| Formula | Space group | Case | Functional | Remark | Conduction-band effective mass [m_0] |
|---|---|---|---|---|---|
| orthorhombic MgSiN2 | - | +2% biaxial strain parallel to (010), zero out-of-plane strain | PBE+D3 | - | 0.33 |
| ordered Cd0.5Zn0.5WO4 | P2 | - | PBE | doubtful | 1.96 |
| YSc2InN4 | P4/mmm | - | r²SCAN | - | 0.29 |
| ordered GaSe0.5S0.5 | - | isolated sheet, +0.5% equibiaxial in-plane strain | LDA | doubtful | 0.18 |